First-principles data

According to ωB97M-V//r2SCAN+rVV10, the reaction [C2H3O2]* + Ru(acac)2(CO)2 → [C2H3O2]Ru(acac)2(CO)* + CO (Ru(acac)2(CO)2 = bis(acetylacetonato)dicarbonylruthenium) at a full inhibitor layer of acetic acid (bound by AcOH + OH* → C2H3O2* + H2O; 3.4 per nm²), less one molecule per cell, on a-SiO2 slab with 4.1 surface OH per nm² (A = 1.45 nm² per cell) (remark: not checked against measurements; an unconfirmed saddle; one patch of a glass that a learned potential made; the slab has a lower form) has an apparent activation energy relative to the separated reactants of 1.17 eV and a transition-state energy relative to the adsorbed state of 2.24 eV.